α-Al2O3 in R-3c, indium replacing aluminum, net spin 1 μB at charge -1 and 0 μB at charge -2 | HSE06 (remark: one charge is never the lowest (negative U); such values missed their lab check) | Franck–Condon shift d_FC in charge state -1, from the geometry of charge state -2 1.45 eV | dimensionless Huang–Rhys coupling constant S for the defect relaxing in charge state -1 from its charge -2 geometry 32 | effective phonon energy ħΩ in charge state -1, along the -1/-2 configuration coordinate 38 meV | Franck–Condon shift d_FC in charge state -2, from the geometry of charge state -1 1.28 eV | dimensionless Huang–Rhys coupling constant S for the defect relaxing in charge state -2 from its charge -1 geometry 28 | effective phonon energy ħΩ in charge state -2, along the -1/-2 configuration coordinate 36 meV